Simulation summary

RPBE run on Pr₅Pt₃Au (P6₃/mcm, no. 193), compare: mixture (remark: 4f levels left out) finished: RPBE equilibrium volume = 27.42 A^3/atom, RPBE formation energy = -0.803 eV per atom
PBE run on KClO₃ (R3m, no. 160) finished: total magnetic moment per atom = 0.0 μB per atom
PBE run on BaPtSi (P2₁3, no. 198) finished: formation energy = -1.0 eV per atom
r2SCAN+rVV10 run on As₂Te₃ (P2₁/c, no. 14) (remark: the crystal is unstable) finished: exothermicity of the O₂ uptake reaction = 4.38 eV per molecule